Calculated properties

gas-phase reaction Ge(GeH3)Cl3 → GeCl3 + GeH3
functional: PBE0-D3(BJ)
Ge-Ge distance to the leaving ligand in the reactant: 2.415 Å
sum of Wiberg-Mayer bond orders to the leaving ligand: 0.88
relaxed force constant of the bond that breaks: 152 N/m
Σq_Bader over the atoms of the leaving ligand, reactant state: 0.22 e
bond snapping energy (electronic, unrelaxed fragments): 283 kJ mol⁻¹